Calculated properties

We ran harmonic transition-state theory on r2SCAN+rVV10//rev-vdW-DF2 on RhCl(PF3)2* + B* → Rh(PF3)2* + BCl* on Rh(100) (remark: the same calculation in rev-vdW-DF2 missed its lab check on barriers; a bond is so stretched that an adsorbate may be little more than its pieces; the barrier may be far too high, as the path may not begin at the reactant's lowest pose) and found that its log10 of the forward rate coefficient in s⁻¹ per surface site at 200 °C, for unit coverages of the reactants is 0.2, its log10 of the forward rate coefficient in s⁻¹ per surface site at 300 °C, for unit coverages of the reactants is 2.3 and its log10 of the forward rate coefficient in s⁻¹ per surface site at 400 °C, for unit coverages of the reactants is 3.9.
When the reaction CH2CCHC* → CHCCHC* + H* on Ir(100) is calculated with harmonic transition-state theory on r2SCAN+rVV10//rev-vdW-DF2 (remark: the same calculation in rev-vdW-DF2 missed its lab check on barriers), the log₁₀ of the forward rate constant kf (s⁻¹) at 200 °C is 13.0, the log₁₀ of the forward rate constant kf (s⁻¹) at 300 °C is 13.1, the log₁₀ of the forward rate constant kf (s⁻¹) at 400 °C is 13.1 and the log10(k_rev/s⁻¹) at 300 °C, per site at unit coverages is 6.1.
When Al(CH3)I2* → Al(CH3)I* + I* on Mo(110) is calculated with harmonic transition-state theory on rev-vdW-DF2 (remark: this method missed its lab check on barriers; a bond is so stretched that an adsorbate may be little more than its pieces; a pose with a barely broken bond is lower), the log₁₀ of the forward rate constant kf (s⁻¹) at 200 °C is 10.7, the log₁₀ of the forward rate constant kf (s⁻¹) at 300 °C is 11.0 and the log₁₀ of the forward rate constant kf (s⁻¹) at 400 °C is 11.2.
When the reaction Ru(cymene)(chd)* + O* → Ru(cyclo[C(CH(CH3)2)CHCHC(CH2)CHCH])(chd)* + OH* on Ru(0001) precovered with 5.0 O per nm² (1.59 nm² cell, chd: 1,3-cyclohexadiene, cymene: p-cymene) is calculated with harmonic transition-state theory on r2SCAN+rVV10//rev-vdW-DF2 (remark: the same calculation in rev-vdW-DF2 missed its lab check on clean surfaces' barriers; may be too fast, as any rise to the separated fragments isn't counted), the log10 of the forward rate coefficient in s⁻¹ per surface site at 200 °C, for unit coverages of the reactants is 0.2, the log10 of the forward rate coefficient in s⁻¹ per surface site at 300 °C, for unit coverages of the reactants is 2.3 and the log10 of the forward rate coefficient in s⁻¹ per surface site at 400 °C, for unit coverages of the reactants is 3.9.